## Sc5Co4Sn (P4/mmm), (110) surface, 8.7 Å film
PBEsol results
surface energy per unit area: 1.62 J/m^2

## ZnPS3 (P-1), sheet, 1 layer
LDA results
calculated electronic band gap: 2.96 eV
lab value: bulk ZnPS3 (C2/m): optical gap 3.4 eV

## AlFe2Si (Pm-3m), neutral missing silicon atom (site 2 of 2), 32-atom cell
vdW-DF2 results
DOS within ~0.4 eV of EF: 0.757 states/eV per atom
spin polarization around the Fermi energy: -41.28 %
net magnetic moment of the simulation cell (spin only): 6.674 μB
max. atomic spin moment ms: 0.820 μB

## AlGaAsSb (P3m1)
HSE06 results
calculated largest gap near EF: 0.452 eV
calculated energy gap between occupied and unoccupied states: 0.452 eV

## Al3Cu2 (P-3m1), antimony substitutional on aluminum (6-fold site), 1 in 18
r2SCAN+D3(BJ) results
DOS within ~0.4 eV of EF: 0.247 states/eV per atom

## Al2Pt3Ca (P6/mmm), neutral missing aluminum atom, 36-atom cell
r2SCAN results
mean outward NN displacement Δr around the defect: -0.041 Å
largest host-atom relaxation distance: 0.194 Å

## K2TlCl3 (Immm), (001) surface, 20.0 Å film
HSE06 results
nearest-neighbor distance averaged over all atoms: 3.127 Å
geometric slab thickness excluding atomic radii: 18.12 Å
shortest interatomic distance: 3.047 Å

## Pt6Mg2B (P4/mmm), neutral interstitial argon, 36-atom cell, from the pure elements
r2SCAN results
formation enthalpy: 6.17 eV

## TcCaF6 (Fm-3m), neutral missing technetium atom, 32-atom cell, from the pure elements
PET-OMat-S (machine-learned potential) results
formation enthalpy: 13.99 eV

## Rh4TiLa2Si3 (C222), arsenic substitutional on silicon (4-fold site), 1 in 9
PET-MAD-S 1.6 (machine-learned potential) results
energy of substitution: -0.26 eV

## SrNiAl2 (Cmcm)
PBEsol results
lowest optical phonon frequency at Γ (imaginary shown as negative): 82.43 cm^-1

## GeAsF5 (P1)
LC-ωPBE results
calculated electronic band gap: 10.60 eV

## PtRh2Y5 (Fmmm), neutral missing platinum atom, 32-atom cell
r2SCAN results
mean outward NN displacement Δr around the defect: 0.084 Å
largest host-atom relaxation distance: 0.146 Å

## Co2NbMg (Fm-3m)
LDA results
net spin moment: 0.18 Bohr magnetons per atom

## AlAu4ScMg2 (R-3m), neutral missing scandium atom, 32-atom cell, from the pure elements
HSE06 results
remark: doubtful: it includes the strain energy of another functional's geometry
formation enthalpy: 2.40 eV

## Mg3Y3Cu2Ga (P-62m), (10-10) surface, 19.3 Å film
r2SCAN results
DOS within ~0.2 eV of EF: 0.658 states/eV per atom